Computed values

Within HSE06+D3, C2H4P4 [Cc] (at 3 GPa) is found to have a theoretical direct band gap of 2.063 eV.

Within HSEsol, Ca1 In2 Te4 [I422, no. 97] is found to have a theoretical direct band gap of 1.611 eV.

Within LDA+U, MnBr2Cl [Ama2] is found to have a theoretical VBM–CBM gap of 0.00 eV.

barium hexafluorostannate (BaSnF6) [Fm-3m, no. 225] (+1.6% biaxial strain in the (111) plane, other dimensions held) was studied in r2SCAN+rVV10, where its theoretical direct band gap equals 6.579 eV.

Within DFT (PBEsol), Ni6IrCo [P4/mmm] is found to have a formation enthalpy of 0.04 eV atom⁻¹.

Within MACE-MPA-0 (machine-learned potential), Ba3 O9 Pb1 Sn2 [P-3m1, no. 164] (remark: without LO-TO splitting) is found to have a highest-frequency Γ mode without LO–TO splitting of 669 cm-1.

Within DFT (r2SCAN), Hf2 Ir3 Ni3 [Pmmm, no. 47] (+1.5% biaxial strain in the (010) plane) is found to have a mean atomic volume of 14.3 Å^3/atom.

Ba2 Cu1 In1 O3 S1 [P4/nmm, no. 129] (+1.5% shear strain between [110] and [001]) was studied in DFT (r2SCAN), where its 50th-percentile optical transition energy equals 6.798 eV and its shearing stress equals 0.668 GPa.